- Ga₄HgP₄Se [R3m, #160]: PBEsol lowest optical phonon frequency at Γ (imaginary shown as negative) 22.85 cm^-1
- CsSnSb [P63mc]: PET-OMat-S (machine-learned potential) lowest optical phonon frequency at Γ (imaginary shown as negative) 29.50 cm^-1
- CsSnBi [P63mc]: PET-MAD-S 1.6 (machine-learned potential) lowest optical phonon frequency at Γ (imaginary shown as negative) 27.19 cm^-1
- Zr6C2O [Pnnm]: PBEsol lowest optical phonon frequency at Γ (imaginary shown as negative) 62.21 cm^-1